Calculated properties

Crystal	Space group	System	Method	Remark	Result
CoPd	R-3m	+2% [0001] uniaxial strain	PET-OMat-S (machine-learned potential)	-	strain energy 4.292 meV atom⁻¹; applied uniaxial stress (σ > 0 for tension) 5.069 GPa
ZrSi2N4	R3m	ε_biax = +2.4% in the (0001) plane	GGA-PBEsol	-	strain energy 11.84 meV atom⁻¹; ⟨σ∥⟩ (tension positive) 6.431 GPa
Ag9InSnBi	P3m1	ε_biax = +1% in the (0001) plane	PET-MAD-S 1.6 (machine-learned potential)	-	strain energy 1.030 meV atom⁻¹; ⟨σ∥⟩ (tension positive) 0.826 GPa
InGaAlSb3	P3m1	+1.5% biaxial strain in the (0001) plane, other dimensions held	PET-OMat-S (machine-learned potential)	-	strain energy 4.576 meV atom⁻¹; ⟨σ∥⟩ (tension positive) 1.468 GPa
zinc-blende aluminum arsenide	F-43m	ε_biax = -1% in the (001) plane	CHGNet 0.3.0 (machine-learned potential)	-	strain energy 0.299 meV atom⁻¹; ⟨σ∥⟩ (tension positive) -0.210 GPa
Ge3Si	Cm	+2.25% [001]/[010] shear strain	MACE-MPA-0 (machine-learned potential)	-	strain energy 1.974 meV atom⁻¹; shear stress σs 1.248 GPa
W2MoO9	Cmmm	+1% [010] uniaxial strain	PET-MAD-S 1.6 (machine-learned potential)	-	strain energy 1.550 meV atom⁻¹; applied uniaxial stress (σ > 0 for tension) 3.300 GPa
ilmenite-type MnNiO3	-	+4.5% axial strain along [1-100] at fixed cross-section	PET-OMat-S (machine-learned potential)	not the ground state	strain energy 17.89 meV atom⁻¹; applied uniaxial stress (σ > 0 for tension) 12.44 GPa
RuPd2NiGe2	P-4m2	ε_biax = +0.5% in the (001) plane	PET-MAD-S 1.6 (machine-learned potential)	-	strain energy 0.504 meV atom⁻¹; ⟨σ∥⟩ (tension positive) 1.108 GPa
pseudobrookite magnesium dititanate	-	ε_biax = -1% in the (100) plane	GGA-PBEsol	-	strain energy 1.884 meV atom⁻¹; ⟨σ∥⟩ (tension positive) -2.620 GPa
Li2BiNbO6	R-3	-1% biaxial strain in the (0001) plane	PET-MAD-S 1.6 (machine-learned potential)	-	strain energy 1.645 meV atom⁻¹; ⟨σ∥⟩ (tension positive) -2.372 GPa
GeSi5N8	I-4	ε_biax = -0.8% in the (001) plane	GGA-PBE	-	strain energy 1.434 meV atom⁻¹; ⟨σ∥⟩ (tension positive) -2.734 GPa